r²SCAN predicts that rhombohedral RuFeBi₂O₆ (space group #146) (remark: doubtful: it includes the strain energy of another functional's geometry) has a mixing energy relative to BiRuO₃ and BiFeO₃ in the R3c structure of -4.377 meV per atom.